Calculations on Th5Sc3 (space group P4/mmm) with r2SCAN yield a real part of the dielectric function at 633 nm of -19 and a dielectric loss factor ε″ at 633 nm wavelength of 34.
Calculations on Sc4PdAg2Al (space group R-3m, no. 166) with r2SCAN yield a real part of the dielectric function at 633 nm of -1.0 and a dielectric loss factor ε″ at 633 nm wavelength of 12.
Calculations on Sc5CoAu2 (space group Pbam, no. 55) with r2SCAN yield a real part of the dielectric function at 633 nm of 0.25 and a dielectric loss factor ε″ at 633 nm wavelength of 18.
Calculations on RuCuAl2 (space group P4/mmm) with r2SCAN yield a real part of the dielectric function at 633 nm of -4.8 and a dielectric loss factor ε″ at 633 nm wavelength of 20.